Within PBEsol, BiHg<sub>2</sub>Ba<sub>4</sub>AsSb<sub>2</sub> (Pm, #6) (remark: doubtful: the cell and its end members may not have kept one structure) is found to have a ΔH<sub>mix</sub> relative to Ba<sub>2</sub>HgAsSb (P21/m) and Ba<sub>2</sub>HgBiSb (P21/m) of 12.69 meV atom⁻¹.